Crystal & Symmetry & Case & Method & Remark & Isotropic hyperfine coupling constant of ¹⁷⁷Hf [MHz] & Axial part (A∥ − A_iso)/2 of the ¹⁷⁷Hf hyperfine tensor [MHz] \\
\hline
hafnium dioxide & Pca2_1 & Y-on-Hf substitution (Y_Hf), charge 0, spin 1/2, about C1 symmetry, nucleus: Hf with 7 O at 2.02 to 2.22 Å, 2.2 Å from the atom with the most spin & HSE & a lower, rearranged state exists; the defect's images may have set the spin's place; the electron may be partly the host's own; the isotropic part lacks core polarization & -22.5 & -0.78 \\